Calculated properties

At the r2SCAN meta-GGA level, the He_{i} defect in hexagonal AlTi2C (P63/mmc, no. 194) (helium pressure of 1 bar, provided no compound is formed) (remark: not checked against measurements) shows a log10 of the solubility in He atoms per host atom (100 °C) of -39.8, a log10 of the solubility in He atoms per host atom (400 °C) of -24.8 and a log10 of the solubility in He atoms per host atom (800 °C) of -17.8.
At the HSE06 on r²SCAN+rVV10 geometries level, layered hexagonal (held flat) Al0.75Sc0.25N with O on 6.25% of anion sites and compensating vacancies on 2.08% of cation sites (lattice-matched in plane to wurtzite (0001), biaxially strained by -3%, one SQS supercell (Al35Sc12N45O3)) (remark: not checked against measurements) shows a highest filled level relative to the wurtzite film's (aligned at the anions) of 1.05 eV and a lowest empty level relative to the wurtzite film's (aligned at the anions) of -0.33 eV.
At the LAK on r²SCAN geometries level, an O atom (bonded to 2 Ga; to 2 Ga and 1 Zn without the defect; 1.78 Å from the defect) at interstitial H (charge +1; as a hydroxyl; nearest metals Ga at 2.4 Å, Ga at 2.4 Å, Ga at 2.6 Å, Ga at 2.9 Å and Ga at 2.9 Å) in amorphous GaZnO_x (Ga/Zn = 2/1) (remark: such values missed their lab check; a learned potential made the glass; includes a lasting rearrangement of the glass) shows a quadrupole coupling C_Q of ¹⁷O of 4.35 MHz.
According to HSE06-D3(BJ)//r²SCAN+rVV10, the etch step (*GeH)(*Si)2SiH + H2O2(g) → (*Si)2SiH(OH) + *GeH(OH) (H2O2 breaking the Si-Ge dimer bond) on Si0.5Ge0.5(100)-(2×1):H (one H per dimer atom) (Si site with initial bond lengths Si–H 1.49 Å, Si–Si 2.35 and 2.36 Å, Si–Ge 2.46 Å, cleavage of the 2.46 Å bond, 1.22 nm² surface cell) (remark: its k-points omit Γ, so the gap may be too wide; one random arrangement of the alloy) has a calculated gap of the thin slab with its surface states (before the step) of 2.07 eV, a highest occupied level of the slab (before the step, relative to vacuum) of -5.26 eV, a lowest unoccupied level of the slab (before the step, relative to vacuum) of -3.19 eV, a calculated gap of the thin slab with its surface states (after the step, with any gaseous product gone) of 2.11 eV, a highest occupied level of the slab (after the step, with any gaseous product gone, relative to vacuum) of -5.29 eV and a lowest unoccupied level of the slab (after the step, with any gaseous product gone, relative to vacuum) of -3.18 eV.
At the r2SCAN meta-GGA level, an extra Nb atom in amorphous Zr41Si11N48 (relaxed from the largest voids, mean over sites) (remark: this method missed its lab check; a learned potential made the glass; an estimate, as the glass settled further at some sites; some hops end in hardly any well; the glass settled further at some sites; single hops understate the barrier to diffusion) shows a solution energy at the easiest hop's saddle (against bulk Nb) of 1.62 eV.
According to r2SCAN meta-GGA, an O atom (bonded to 1 Ga and 2 Zn; to 1 Ga and 3 Zn without the defect; 2.35 Å from the defect) at an O vacancy holding two H (charge 0; as two H on metals; the missing O was bonded to 2 In and 2 Zn; nearest metals In at 2.0 Å, Zn at 2.0 Å, Zn at 2.2 Å, In at 2.7 Å and Ga at 3.3 Å) in amorphous InGaZnO4 (cooled at 3 K/ps) (remark: not checked against measurements; a learned potential made the glass; with the core hole its sign may differ) has an initial-state O 1s binding-energy shift (relative to its element's mean in the defect-free film) of -0.66 eV and an initial-state O 1s binding-energy shift (relative to the same atom without the defect) of -0.05 eV.
At the r²SCAN ΔSCF on r²SCAN+rVV10 geometries level, a surface O atom (bonded to Hf, and to Mo of the adsorbate; 2.5 Å below the adsorbate-free surface's top heavy atom) beside intact adsorbed MoF6 on non-crystalline HfO2 carrying 6.7 fluorine atoms per nm² of surface (coverage 0.84 × 10¹⁴ cm⁻²) (remark: its lab check passed, but had no case like this; one small patch, and a learned potential made the glass; the surface is metastable, as it has a lower form; a bond of the surface opens; less sure, as electrons probably drifted into a level that the hole pulls down) shows a core-level O 1s binding energy (from the vacuum level of the adsorbate-free surface, calibrated to one measured line) of 537.03 eV, a core-level O 1s binding-energy shift (relative to the substrate's own line) of 1.40 eV and a final-state (screening) part of the O 1s shift (relative to the substrate's own line) of -0.08 eV.
At the HSE06 on r²SCAN geometries level, an O atom (bonded to 1 In, 1 Ga and 1 Zn; 2.80 Å from the defect) at an O vacancy with one H 4.2 Å away (charge -1; as H on metal; the missing O was bonded to 1 In and 3 Zn; the metals nearest to the vacant site are Ga at 1.5 Å, In at 1.8 Å, Zn at 2.5 Å, Zn at 2.6 Å and Zn at 3.3 Å) in a-InGaZnO (In:Ga:Zn = 1:1:4) (remark: such values missed their lab check; a learned potential made the glass; metals trap two of the electrons, and in HSE06 such forms are almost never as stable as charge +1) shows a quadrupole coupling C_Q of ¹⁷O of 5.40 MHz.
According to DD-r²SCAN, a B_{Ge}-Vac_{Ge} pair in diamond-cubic germanium (total magnetic moment 0 μB for q = -1 and 1 μB for q = -2) (remark: the spin is unsure; the pair isn't bound at some charges; depends on the cell's size; such barriers missed their lab check, and real ones can be far lower) has a Marcus capture barrier (electron capture at charge -1) of 0.63 eV.
According to TASK, interstitial H near the interface of SiO2 on relaxed Si0.25Ge0.75(001) (on the a-SiO2 side, 5.7 Å from interface 2, bonds: 1 O at charge +1, 1 Si at charge -1) (remark: one site in one model; one charge is only metastable; its depth differs with its charge; the same calculation in HSE06 missed its lab check) has a transition level above valence band of Si0.25Ge0.75 (+1/-1) of -0.20 eV and a transition level above valence band of Si0.25Ge0.75 (0/-1) of -0.82 eV.
According to PBEsol on r²SCAN geometries, an excess Co atom in non-crystalline Zr2Al2O7 (charge state 0, averaged over cells) (remark: not checked against measurements; a learned potential made the glass; charge or spin leaves the guest in some cells; a lower path may be missing) has a barrier to migrate 10 Å from its lowest site of 1.79 eV.
According to G0W0 from r²SCAN + r²SCAN relaxation energies, the Sb_{Zn} defect in orthorhombic ZnMgO2 (Pmc21, no. 26) (alloy with an ordered atomic arrangement) (remark: an unsure finite-size correction; the host's gap may be too narrow; not converged with the cell's size; not checked against measurements) has a transition level above valence band (+3/+1) of 2.26 eV.
According to LC-ωPBE-D3(BJ)/SMD//B3LYP-D4, HBr attack on an AlCl2(H2O)-NH2 cluster representing AlN with Al–N bond rupture in aqueous medium (pathway with the new ligand coordinating to the metal first, 3 additional explicit waters, preformed etchant complex at 1 mol/L) (remark: this method missed its lab check; the metal has fewer neighbors than in many solids, so may react far more easily than its film; the metal may hold too few waters; ωB97M-V's barriers on metals are below measured ones) has a Gibbs energy barrier at 25 °C (largest rise from the reactants or any minimum reached first) of 93.6 kJ/mol and a log10 of the Eyring rate per bond in s⁻¹ (25 °C, 1 mol/L of preassociated etchant) of -3.6.
At the harmonic transition-state theory on r²SCAN+rVV10//rev-vdW-DF2 level, the reaction Al(dmap)Cl2* → AlCl2* + dmap* on Al/Cu-terminated η2-CuAl(001) (axes b < c < a) (dmap: 1-dimethylamino-2-propoxide) (remark: the same calculation in rev-vdW-DF2 missed its lab check on barriers; the surface itself rearranges; DFT didn't follow the whole path) shows a log10 of the forward rate constant in s⁻¹ (200 °C) of 0.4, a log10 of the forward rate constant in s⁻¹ (300 °C) of 2.7, a log10 of the forward rate constant in s⁻¹ (400 °C) of 4.2, a log10 of the backward rate constant in s⁻¹ (300 °C, per site at unit coverages) of 7.3 and a log10 of the reaction probability per collision from the gas (300 °C) of 0.0.
According to LDA on r²SCAN+rVV10 geometries, a freestanding ZrO2 membrane with (110) faces and 6 cation layers, derived from the tetragonal P42/nmc polymorph (top and bottom surfaces each with 2 HF added per 26 Å², Miller indices of the 3.6 × 3.6 × 5.2 Å cell) (remark: not checked against measurements; the bare film is only metastable; it may have no barrier to the lower form; only metastable) has an energy change from the bare film (per HF taken up, negative if favorable) of -2.773 eV.
At the r2SCAN meta-GGA level, the P21/c monoclinic phase of Hf0.5Zr0.5O2 with Y dopants on 9.38% of cation sites and V co-dopants on 9.38% (zero external stress, random alloy modelled by one Hf13Zr13Y3V3O64 SQS) (remark: not checked against measurements; the polar phase is strongly distorted) shows an energy relative to the polar Pca21 phase of -19.2 meV per formula unit.
According to harmonic transition-state theory on r²SCAN+rVV10//rev-vdW-DF2, the reaction Si3H8* + I* → SiH3SiH2SiH2* + HI* on Si-terminated hexagonal MoSi2(10-11) (remark: the same calculation in rev-vdW-DF2 missed its lab check on barriers; the surface itself rearranges; the barrier may be too low, as DFT didn't follow the whole path) has a log10 of the forward rate constant in s⁻¹ (200 °C, per site at unit coverages) of -1.7, a log10 of the forward rate constant in s⁻¹ (300 °C, per site at unit coverages) of 0.6 and a log10 of the forward rate constant in s⁻¹ (400 °C, per site at unit coverages) of 2.2.
At the r²SCAN ΔSCF on r²SCAN+rVV10 geometries level, a C atom (in CF; bonded to F, and to O and Al of the surface) of reacted CF2 (split into CF (on Al and O) and F (on Al)) on non-crystalline Al2O3 carrying 7.2 fluorine atoms per nm² of surface (coverage 0.90 × 10¹⁴ cm⁻²) (remark: not checked against measurements; one small patch, and a learned potential made the glass; the surface is metastable, as it has a lower form; other products may be lower; less sure, as electrons probably drifted into a level that the hole pulls down) shows a core-level C 1s binding-energy shift (relative to C bonded to 2 F in gaseous CF2) of -2.36 eV and a final-state (screening) part of the C 1s shift (relative to C bonded to 2 F in gaseous CF2) of -2.69 eV.
At the r2SCAN meta-GGA level, vacancy-compensated La-doped Pca2₁ Hf0.25Zr0.75O2, La on 12.5% of cation sites and vacancies on 3.12% of O sites (zero stress, single Zr21Hf7La4O62 SQS, single domain, axis 1 ∥ long axis, axis 3 ∥ P (fluorite reference)) (remark: not checked against measurements; the polar phase is strongly distorted) shows an elastic constant C44 of 66 GPa, an elastic constant C55 of 55 GPa and an elastic constant C66 of 74 GPa.
According to DFT (PBEsol), the pseudomorphic Ag_2ML/Pt(111) surface (remark: the added element's arrangement is assumed) has a d-band centre of top-layer Ag relative to the Fermi level of -4.13 eV.
According to r2SCAN meta-GGA, an O atom (neighbours Zn at 1.99 Å (which has 4 O), Zn at 2.00 Å (4 O), In at 2.09 Å (4 O), In at 2.23 Å (5 O); 2.73 Å from the defect) at interstitial H (charge -1; as H on metal; nearest metals In at 1.8 Å, Zn at 2.7 Å, In at 2.8 Å, Zn at 2.9 Å and Zn at 2.9 Å) in amorphous In-Zn oxide (In:Zn = 1:5) (remark: such values missed their lab check; a learned potential made the glass; usually not the lowest form at this charge; includes a lasting rearrangement of the glass) has a quadrupole coupling C_Q of ¹⁷O of 3.10 MHz and a field-gradient asymmetry η of 0.40.
At the transition-state theory on PBEsol level, a single antimony atom on the (211) face of tungsten (remark: the same calculation in r2SCAN+rVV10 missed its lab check on barriers) shows a rate per path of hopping in the easiest direction (25 °C) of 200000 s⁻¹, a rate per path of hopping in the easiest direction (100 °C) of 4.8e+06 s⁻¹, a rate per path of hopping in the easiest direction (250 °C) of 1.8e+08 s⁻¹ and a rate per path of hopping in the easiest direction (400 °C) of 1.4e+09 s⁻¹.
According to B3LYP-D4/C-PCM, TS3 of In-P bond oxidation by aqueous H2O2 in the In(OH)2(H2O)-PH2 model cluster of InP (no further explicit waters, etchant at 1 mol/L, multistep oxidation; at this point: P-O forms, In-P breaks, O-O breaks and H transfer) has a In-P distance (bond to the leaving group) of 2.996 Å and a magnitude of the imaginary frequency of 575 cm-1.
According to r²SCAN-D4/SMD//B3LYP-D4, the aqueous cleavage of the Sn-O bond of Sn(OH)3-OGa(OH)2(H2O) (a cluster model of an oxide of In, Ga, Zn or Sn, such as IGZO or ITO) by acid hydrolysis with H3O⁺ (3 additional explicit water molecules, 1 M etchant, hydrolysis) (remark: this method missed its lab check; the metal has fewer neighbors than in many solids, so may react far more easily than its film; the metal may hold too few waters; ωB97M-V's barriers on metals are below measured ones; forms with a further bridge, which can be much lower, were left out) has a Gibbs energy barrier at 25 °C (largest rise from the reactants or any minimum reached first) of 47.7 kJ/mol and a log10 of the Eyring rate per bond in s⁻¹ (25 °C, 1 mol/L of etchant) of 4.4.